First-principles data

Crystal; Space group; Theory; Bulk modulus [GPa]
SrP3; C2/m; r2SCAN; 51